DFT results

[DFT-HSE06] a Si vacancy near the interface of SiO2 on 4H-SiC(1-100), 1.0 Å into the 4H-SiC from interface 1, at a site bonded to 3 C + 1 O (remark: one site in one model; the defect moves or rebonds away from this site; includes a wider rearrangement of the stack; not converged with the cell's size; this method missed its lab check): vertical level above valence band of 4H-SiC (charge +3 to +2) = 0.71 eV, relaxation energy after the vertical transition (charge +3 to +2) = 0.68 eV, mass-weighted displacement ΔQ between the charge states (+3/+2) = 1.7 amu^½ Å